First-principles data

(100)-oriented PbSiGe2 surface [Pmn2_1], 4.2 Å slab | PET-OMAD-S (machine-learned potential) | surface formation energy: 0.65 J m⁻²